Relaxed structures from a DFT study of these cases:
- tris(methylcyclopentadienyl)yttrium adsorbed on amorphous Si3N4 with 4.3 NH2 and 4.3 NH per nm²
- the reaction N-H* + Y(MeCp)3 → N-Y(MeCp)2* + MeCpH (Y(MeCp)3 = tris(methylcyclopentadienyl)yttrium) on amorphous Si3N4 with 4.3 NH2 and 4.3 NH per nm²

They can include metastable forms and reference structures, such as a clean host or a free molecule. Learned potentials proposed many of the starting structures, and made any amorphous part.

A slab (C12H41N46Si31Y), relaxed in r2SCAN+rVV10 with the first 39 atoms held:
131
Lattice="10.7284 0 0 0.5929 10.8538 0 0 0 32.5" pbc="T T F"
H 2.188 4.547 6
H 5.754 2.33 6.18
H 10.494 4.26 6.169
H 3.997 7.335 6.398
H 6.981 8.052 6.418
H 3.483 2.948 6.589
H 6.258 10.457 6.727
H 5.228 4.858 6.786
Si 1.007 4.578 6.898
H 1.956 8.568 7.009
H 10.335 1.802 7.178
N 3.734 6.919 7.282
Si 5.192 1.868 7.478
N 3.711 2.662 7.536
N 8.811 6.255 7.483
H 2.967 10.382 7.474
N 5.474 0.144 7.553
H 8.732 0.884 7.606
H 11.187 8.916 7.608
N 0.959 6.191 7.706
Si 7.428 7.49 7.714
N 8.138 0.096 7.828
Si 4.791 5.75 7.882
Si 2.231 7.385 7.867
N 10.335 8.554 8.019
N 1.193 3.546 8.276
Si 10.277 6.88 8.401
N 3.258 10.443 8.433
Si 10.619 2.415 8.501
N 6.178 6.616 8.522
Si 6.696 0.455 8.708
N 6.376 2.136 8.84
Si 2.89 3.427 8.774
Si 9.291 9.658 8.783
Si 8.696 4.95 8.914
N 7.897 8.588 8.904
N 9.094 3.269 8.985
N 3.942 4.813 9.137
N 2.371 7.853 9.543
Si 2.256 0.8 9.61
N 0.534 1.133 9.556
Si 3.473 9.264 9.641
Si 7.495 3.033 9.839
N 9.791 5.977 9.779
N 7.28 4.752 9.905
N 3.074 2.267 10.003
N 4.977 8.647 9.981
Si 6.627 8.933 10.011
Si 6.409 6.21 10.218
N 7.107 10.535 10.345
N 9.654 10.499 10.313
Si 3.922 5.077 10.826
N 3.395 10.572 10.814
Si 10.537 0.244 10.898
Si 2 7.071 11.117
N 4.995 6.274 11.222
N 6.929 7.648 11.155
N 2.31 5.335 11.306
Si 10.034 5.753 11.43
N 7.783 2.459 11.459
Si 8.436 10.275 11.5
Si 3.639 2.45 11.633
N 4.648 3.778 11.617
Si 4.806 7.952 11.619
N 0.955 9.656 11.629
N 10.496 4.103 11.746
N 0.405 7.03 11.759
N 3.09 8.017 12.135
Si 9.45 2.749 12.243
N 4.72 1.263 12.255
N 10.488 1.341 12.258
N 8.956 8.802 12.346
Si 4.323 10.712 12.282
Si 1.405 4.239 12.369
Si 10.634 8.537 12.432
Si 6.444 1.745 12.525
H 5.073 4.033 12.504
N 8.749 6.035 12.521
N 2.203 2.705 12.587
Si 7.855 7.482 12.625
N 5.221 9.302 12.681
N 7.28 0.282 12.864
Si 2.136 9.338 12.856
H 6.181 9.58 12.856
H 8.365 5.222 12.982
Si 1.26 1.39 13.271
N 2.905 10.819 13.337
H 8.174 10.835 13.777
N 6.321 2.832 13.875
N 9.114 3.116 13.919
N 0.863 8.754 13.884
N 1.183 4.841 13.981
H 0.799 5.78 14.002
H 3.771 6.526 14.025
N 6.923 7.356 14.022
H 6.122 7.979 14.042
H 7.262 3.058 14.216
H 9.812 3.781 14.245
H 9.236 2.291 14.502
H 5.721 2.487 14.615
H 2 4.838 14.581
H 0.974 8.079 14.627
H 4.02 3.97 14.818
N 0.823 1.679 14.909
C 4.024 6.188 15.022
H 0.799 2.642 15.218
H 4.376 8.966 15.192
C 4.152 4.842 15.444
H 9.831 5.416 15.37
H 1.347 1.117 15.563
Y 6.593 5.862 15.633
C 4.256 7.03 16.136
C 9.155 5.593 16.191
C 4.127 8.521 16.158
H 9.13 7.811 16.31
H 3.1 8.818 16.392
C 8.8 6.857 16.699
H 8.572 3.536 16.842
C 4.47 4.843 16.821
H 4.77 8.97 16.919
C 8.49 4.608 16.965
C 4.54 6.191 17.244
H 4.624 3.973 17.444
C 7.913 6.674 17.79
C 7.737 5.277 17.956
H 7.021 8.615 18.109
H 4.738 6.531 18.25
H 7.121 4.811 18.713
C 7.386 7.757 18.679
H 6.572 7.4 19.31
H 8.173 8.126 19.342

A slab (C12H41N46Si31Y), relaxed in r2SCAN+rVV10 with the first 39 atoms held:
131
Lattice="10.7284 0 0 0.5929 10.8538 0 0 0 32.5" pbc="T T F"
H 2.188 4.547 6
H 5.754 2.33 6.18
H 10.494 4.26 6.169
H 3.997 7.335 6.398
H 6.981 8.052 6.418
H 3.483 2.948 6.589
H 6.258 10.457 6.727
H 5.228 4.858 6.786
Si 1.007 4.578 6.898
H 1.956 8.568 7.009
H 10.335 1.802 7.178
N 3.734 6.919 7.282
Si 5.192 1.868 7.478
N 3.711 2.662 7.536
N 8.811 6.255 7.483
H 2.967 10.382 7.474
N 5.474 0.144 7.553
H 8.732 0.884 7.606
H 11.187 8.916 7.608
N 0.959 6.191 7.706
Si 7.428 7.49 7.714
N 8.138 0.096 7.828
Si 4.791 5.75 7.882
Si 2.231 7.385 7.867
N 10.335 8.554 8.019
N 1.193 3.546 8.276
Si 10.277 6.88 8.401
N 3.258 10.443 8.433
Si 10.619 2.415 8.501
N 6.178 6.616 8.522
Si 6.696 0.455 8.708
N 6.376 2.136 8.84
Si 2.89 3.427 8.774
Si 9.291 9.658 8.783
Si 8.696 4.95 8.914
N 7.897 8.588 8.904
N 9.094 3.269 8.985
N 3.942 4.813 9.137
N 2.371 7.853 9.543
Si 2.257 0.799 9.611
N 0.534 1.129 9.553
Si 3.476 9.264 9.643
Si 7.494 3.035 9.836
N 9.791 5.978 9.775
N 7.279 4.752 9.903
N 3.074 2.268 10.005
N 4.98 8.647 9.984
Si 6.63 8.933 10.014
Si 6.409 6.21 10.217
N 7.106 10.536 10.35
N 9.652 10.492 10.318
Si 3.921 5.078 10.825
N 3.402 10.575 10.815
Si 10.538 0.239 10.895
Si 2 7.074 11.118
N 4.996 6.273 11.22
N 6.933 7.645 11.154
N 2.312 5.337 11.314
Si 10.037 5.75 11.423
N 7.784 2.463 11.456
Si 8.432 10.276 11.509
Si 3.639 2.452 11.636
N 4.651 3.78 11.619
Si 4.81 7.951 11.623
N 0.955 9.653 11.628
N 10.498 4.097 11.726
N 0.402 7.032 11.754
N 3.092 8.019 12.134
Si 9.458 2.745 12.231
N 4.725 1.272 12.267
N 10.495 1.337 12.251
Si 4.331 10.713 12.286
Si 1.398 4.238 12.368
Si 10.63 8.537 12.434
N 8.945 8.8 12.368
Si 6.449 1.763 12.531
H 5.055 4.049 12.51
N 8.755 6.025 12.516
N 2.205 2.709 12.59
Si 7.847 7.464 12.631
N 5.226 9.301 12.685
N 7.288 0.3 12.872
Si 2.138 9.339 12.854
H 6.185 9.569 12.877
H 8.373 5.206 12.967
Si 1.263 1.39 13.27
N 2.909 10.819 13.336
H 8.174 10.844 13.786
N 6.359 2.861 13.895
N 9.131 3.093 13.91
H 3.73 6.426 13.904
N 0.866 8.755 13.882
N 1.128 4.836 13.973
H 0.698 5.755 13.977
N 6.902 7.271 14.013
H 6.14 7.936 14.099
H 7.331 3.003 14.214
H 9.792 3.795 14.236
H 9.313 2.271 14.482
H 5.776 2.488 14.637
H 3.872 3.83 14.611
H 1.935 4.878 14.585
H 0.976 8.086 14.63
N 0.82 1.679 14.906
C 3.968 6.041 14.887
H 4.345 8.79 15.137
H 0.806 2.642 15.215
C 4.044 4.677 15.262
H 9.832 5.459 15.43
H 9.279 8.214 15.411
Y 6.51 5.607 15.473
H 1.332 1.109 15.564
C 4.221 6.833 16.033
C 4.153 8.327 16.108
C 9.072 5.509 16.195
H 3.16 8.656 16.43
C 9.038 8.089 16.467
H 8.631 3.36 16.627
C 4.35 4.619 16.64
H 8.267 8.822 16.715
C 8.442 4.405 16.83
C 8.583 6.699 16.773
H 4.872 8.731 16.825
H 9.931 8.341 17.048
C 4.46 5.946 17.112
H 4.466 3.722 17.232
C 7.623 6.327 17.746
C 7.553 4.913 17.796
H 4.669 6.24 18.13
H 7.076 7.016 18.375
H 6.921 4.33 18.45
